Computed values

compound & case & method & remark & IE_ad [eV] \\
\hline
gaseous TaCl4(thf) & name: tetrachloro(tetrahydrofuran)tantalum & ωB97M-V//ωB97X-D3(BJ) & not checked against measurements & 6.58 \\